DFT results

When the reaction HfCl4 → HfCl4* (between the inhibitors) at a full inhibitor layer of (dimethylamino)dimethyl(octyl)silane (bound by SiMe2(nOct)(NMe2) → SiC12H28N* + ½ H2; 1.9 per nm²), less one molecule per cell, on clean Ru(0001) (1.57 nm² supercell) is calculated with optB88-vdW//r2SCAN+rVV10 (remark: not checked against measurements; the inhibitors move aside, over an unknown barrier; the reference layer relaxed to a lower form), the reaction energy with the products still adsorbed, referenced to the separated reactants is -2.53 eV.
When MoCl5 adsorbed on a full inhibitor layer of acetone (bound by acetone → C3H5O* + ½ H2; 3.4 per nm²) on bare TiN(100) surface (1.78 nm² supercell) is calculated with rev-vdW-DF2//r2SCAN+rVV10 (remark: not checked against measurements), the adsorption energy for molecular (undissociated) adsorption, negative if favorable is -2.08 eV.
When the reaction O-H* + MoCl5 → O-MoCl4* + HCl at a full inhibitor layer of phenol (bound by phenol + OH* → C6H5O* + H2O; 4.1 per nm²), less one molecule per cell, on amorphous SiO$_{2}$ film surface with an areal OH density of 4.1/nm² (1.45 nm² periodic slab, gas held at 10 Pa) is calculated with transition-state theory on optB88-vdW//r2SCAN+rVV10 (remark: not checked against measurements; one patch of a glass that a learned potential made; the slab has a lower form; with estimated vibrations), the base-10 logarithm of the unimolecular rate constant from the adsorbed state in s⁻¹ at 400 °C is -4.8.
We ran optB88-vdW//r2SCAN+rVV10 on the reaction [C12H28NSi]* + Mo(CO)6 → [C12H28NSi]Mo(CO)5* + CO at a full inhibitor layer of (dimethylamino)dimethyl(octyl)silane (bound by SiMe2(nOct)(NMe2) → SiC12H28N* + ½ H2; 2.6 per nm²) on clean Mo(110) (1.54 nm² supercell) (remark: not checked against measurements; from a constrained structure, not a true saddle; its electronic state is in doubt) and found that its TS energy relative to separated reactants is 0.92 eV and its E$_{TS}$ − E$_{IS}$, with the adsorbed state as initial state (IS) is 1.70 eV.